Calculated properties

Ga$_{2}$BP$_{3}$(010) [Cm, #8], d$_{slab}$ = 16.3 Å | HISS | electron affinity (EA): 4.71 eV
SnPb$_{4}$S$_{3}$Se$_{2}$(010) [Imm2, #44], d$_{slab}$ = 11.9 Å | EV93 | electron affinity (EA): 2.39 eV